Computed values

With DFT (r2SCAN), we obtain for La2ZnGa3Al4 (P-4m2) a 5d orbital population per La atom (occupied states) of 2.2, a lanthanum 5d band centre (filled states only, Fermi level at zero) of -2.70 eV, a 4f orbital population per La atom (occupied states) of 0.2, a lanthanum 4f band centre (filled states only, Fermi level at zero) of -1.54 eV, a 3d orbital population per Zn atom (occupied states) of 9.9 and a zinc 3d band centre (filled states only, Fermi level at zero) of -7.92 eV.
With r²SCAN+rVV10, we obtain for YPu3Te4 (Cmmm) a 4d orbital population per Y atom (occupied states) of 2.1, a 6d orbital population per Pu atom (occupied states) of 2.2, a 5f orbital population per Pu atom (occupied states) of 5.7, a plutonium 5f band centre (filled states only, Fermi level at zero) of -0.78 eV, a 5s orbital population per Te atom (occupied states) of 1.5 and a tellurium 5s band centre (filled states only, Fermi level at zero) of -12.29 eV.
Calculations on monoclinic Cu2SnS3 with DFT (r2SCAN) yield a 3d orbital population per Cu atom (occupied states) of 9.7, a copper 3d band centre (filled states only, Fermi level at zero) of -2.23 eV, a 5s orbital population per Sn atom (occupied states) of 1.3, a tin 5s band centre (filled states only, Fermi level at zero) of -9.11 eV, a 5p orbital population per Sn atom (occupied states) of 1.9 and a 3p orbital population per S atom (occupied states) of 4.8.
Calculations on Pr3WO6Cl3 (P63/m) with DFT (r2SCAN) yield a 5d orbital population per Pr atom (occupied states) of 1.2, a centroid of the occupied Pr 5d PDOS (E_VBM = 0) of -2.58 eV, a 5d orbital population per W atom (occupied states) of 3.0, a centroid of the occupied W 5d PDOS (E_VBM = 0) of -4.27 eV, a 2p orbital population per O atom (occupied states) of 4.8 and a centroid of the occupied O 2p PDOS (E_VBM = 0) of -2.12 eV.
With r²SCAN+rVV10, we obtain for C32H32N2O4S4 (P-1) a 2p orbital population per N atom (occupied states) of 3.1, a centroid of the occupied N 2p PDOS (E_VBM = 0) of -5.39 eV, a 3p orbital population per S atom (occupied states) of 3.7 and a centroid of the occupied S 3p PDOS (E_VBM = 0) of -4.29 eV.
With DFT (r2SCAN), we obtain for Sr2Ir3CuSn4 (P-4m2) a 5p orbital population per Sn atom (occupied states) of 2.9 and a tin 5p band centre (filled states only, Fermi level at zero) of -3.28 eV.
With DFT (r2SCAN), we obtain for CsGd(SO4)2 (P-3) a 3p orbital population per S atom (occupied states) of 1.2, a centroid of the occupied S 3p PDOS (E_VBM = 0) of -5.83 eV, a 2p orbital population per O atom (occupied states) of 4.9 and a centroid of the occupied O 2p PDOS (E_VBM = 0) of -2.49 eV.
With r²SCAN+rVV10, we obtain for K4YNp3S8 (R-3m) a 3p orbital population per S atom (occupied states) of 4.8 and a centroid of the occupied S 3p PDOS (E_VBM = 0) of -3.33 eV.